Computed values

| compound | space group | theory | result |
|---|---|---|---|
| LuScO2I2 | #99 | PBE+D3(BJ) | electron effective mass 2.65 electron masses |
| PbAs2S2Te2 | #166 | PBE+rVV10L | calculated band gap 0.4 eV |